Simulation summary

compound & case & functional & remark & initial-state Ga 1s binding-energy shift (relative to its element's mean in the defect-free film) [eV] & initial-state Ga 1s binding-energy shift (relative to the same atom without the defect) [eV] \\
\hline
InGaZnO$_{4}$ (amorphous) & Ga atom (bonded to 4 O; 3.85 Å from the defect) at an O vacancy holding one H (charge +1; as H on metal; the missing O was bonded to 3 In and 1 Zn; nearest metals In at 2.1 Å, In at 2.3 Å, In at 2.4 Å, Zn at 2.4 Å and Zn at 3.0 Å) & r²SCAN & not checked against measurements; a learned potential made the glass; without the cell's charged background, about 0.2 eV higher per unit of positive charge; with the core hole its sign may differ & 0.22 & 0.13 \\
Ga$_{2}$O$_{3}$ (amorphous) & Ga atom (bonded to 5 O; 3.06 Å from the defect) at interstitial H (charge -1; as a hydroxyl; nearest metals Ga at 2.6 Å, Ga at 2.6 Å, Ga at 2.8 Å, Ga at 2.9 Å and Ga at 3.1 Å) & r²SCAN & not checked against measurements; a learned potential made the glass; metals trap two of the electrons, and in HSE06 such forms are almost never as stable as charge +1; includes a lasting rearrangement of the glass; without the cell's charged background, about 0.2 eV higher per unit of positive charge; with the core hole its sign may differ & 0.01 & -0.12 \\